- alpha-aluminium oxide, vanadium incorporated on the aluminum sublattice, q = -1, S = 3/2, approximately C3 symmetry: r2SCAN on HSE06 geometries net spin on all the Al atoms 0.05 electrons, net spin on all the O atoms 0.32 electrons, net spin on all the V atoms 2.63 electrons
- wurtzite aluminum nitride in P63mc, No. 186, (Y_Al + V_N) complex, q = 0, S = 1/2, approximate Cs symmetry: r2SCAN on HSE06 geometries net spin on all the Al atoms 0.51 electrons, net spin on all the N atoms 0.25 electrons, net spin on all the Y atoms 0.24 electrons